DFT results

monoclinic Hf1 O4 Zr1 (P2_1, No. 4), Na_{Hf}, chemically ordered alloy / r2SCAN (remark: this charge state isn't settled) / local moment on the Na atom (charge +2, in its PAW sphere) 0.00 μB / local moment on the Na atom (charge 0, in its PAW sphere) 0.00 μB
wurtzite GaN, Na_{Ga} / r2SCAN (remark: the spin is unsure; this charge state isn't settled) / local moment on the Na atom (charge +1, in its PAW sphere) 0.02 μB / local moment on the Na atom (charge 0, in its PAW sphere) 0.01 μB
c-BN, Na_{B} / r2SCAN (remark: the spin is unsure; this charge state isn't settled) / local moment on the Na atom (charge 0, in its PAW sphere) 0.04 μB